DFT results

formula, space group, system, functional, remark, formation energy [eV]
CaMg6Cu6, "P6/mmm, no. 191", "neutral missing Cu atom (VCu), relative to the pure elements, supercell of 39 atoms", LDA, doubtful: it includes the strain energy of another functional's geometry, 0.79
Rb4TlF5, I4, "neutral Tl vacancy, 40-atom cell, from the pure elements", r2SCAN, -, 2.20
ScHf3N4, "Pm-3m, no. 221", "neutral missing N atom (VN) (next to 6 Hf), relative to the pure elements, supercell of 32 atoms", HSE06, doubtful: it includes the strain energy of another functional's geometry, 3.61
TiAlN2, "I-42d, no. 122", "neutral missing Al atom (VAl), relative to the pure elements, supercell of 32 atoms", rMS-RPBEl, doubtful: it includes the strain energy of another functional's geometry, 1.73
In3GaAl3P7, "Cm, no. 8", "neutral missing P atom (VP) (site 3 of 7), relative to the pure elements, supercell of 42 atoms", SevenNet-0 (machine-learned potential), -, 3.08
TaNb2Mo5, "I4/mmm, no. 139", "neutral Mo on the Nb site (MoNb), relative to the pure elements, supercell of 32 atoms", r2SCAN+D3(BJ)-ATM, -, 0.15
Pd2CuIn, "P4/mmm, no. 123", "neutral Cu on the Pd site (CuPd), relative to the pure elements, supercell of 32 atoms", r2SCAN+SOC, -, 0.98
HfTa3C2As2, "P3m1, no. 156", "neutral missing C atom (VC) (next to 3 Hf and 3 Ta), relative to the pure elements, supercell of 32 atoms", rev-vdW-DF2, doubtful: it includes the strain energy of another functional's geometry, 3.04
Hf2GeAs3, "P-4m2, no. 115", "neutral missing Ge atom (VGe), relative to the pure elements, supercell of 24 atoms", OFR2, doubtful: it includes the strain energy of another functional's geometry, 0.27
Ca2BN, "C2/m, no. 12", "neutral native Ca interstitial (Ca_i), relative to the pure elements, supercell of 24 atoms", PBEsol, -, 3.04
La2PdZnO6, "R-3, no. 148", "neutral Pd on the La site (PdLa), relative to the pure elements, supercell of 30 atoms", HSE06, -, 10.17
Mg4Rh7As6, "Im-3m, no. 229", "neutral missing Rh atom (VRh) (4-fold site), relative to the pure elements, supercell of 34 atoms", LAK, doubtful: it includes the strain energy of another functional's geometry, 1.28
Ga3AlTeSe3, P3m1, "neutral Se vacancy (site 1 of 6), 64-atom cell, from the pure elements", PET-OMat-S+D3(BJ) (machine-learned potential), "doubtful: the cell, or its vacuum, may be too small for this result", 2.58
LiCuAl2Se4, I-42m, "neutral Li vacancy, 32-atom cell, from the pure elements", PBEsol, -, 2.38
Ta3As, P1, "neutral As vacancy, 32-atom cell, As-rich", PBEsol, -, 3.49
Sr2AgCu3Sb4, P-4m2, "neutral Sr vacancy, 40-atom cell, from the pure elements", PBEsol, -, 3.41
Ca2BiSb, "R3m, no. 160", "neutral native Bi interstitial (Bi_i), relative to the pure elements, supercell of 32 atoms", r2SCAN, -, 0.93
Li2TlGaSe4, I-4, "neutral Ga-on-Tl antisite, 64-atom cell, from the pure elements", HSE06, -, -1.21
La2Cu3Ga4Ge, "P-4m2, no. 115", "neutral missing Cu atom (VCu) (4-fold site), relative to the pure elements, supercell of 40 atoms", rMS-RPBEl, doubtful: it includes the strain energy of another functional's geometry, 0.80
Pd6NiAg, "P4/mmm, no. 123", "neutral Ag on the Pd site (AgPd) (next to 4 Ag and 8 Pd), relative to the pure elements, supercell of 32 atoms", SevenNet-0 (machine-learned potential), -, -0.08
LaMn2Al2C, "P4/mmm, no. 123", "neutral missing La atom (VLa), relative to the pure elements, supercell of 24 atoms", LAK, doubtful: it includes the strain energy of another functional's geometry, 2.40
MgBeSi2As4, "I-4, no. 82", "neutral missing Si atom (VSi) (site 2 of 2), relative to the pure elements, supercell of 64 atoms", PET-OMat-S+D3(BJ) (machine-learned potential), -, 3.16
BaPd6Si4, "P-6m2, no. 187", "neutral native Si interstitial (Si_i), relative to the pure elements, supercell of 33 atoms", OFR2, doubtful: it includes the strain energy of another functional's geometry, 1.75
HfMoSb, "I4/mmm, no. 139", "neutral Mo on the Hf site (MoHf), relative to the pure elements, supercell of 30 atoms", optB88-vdW, doubtful: it includes the strain energy of another functional's geometry, 1.82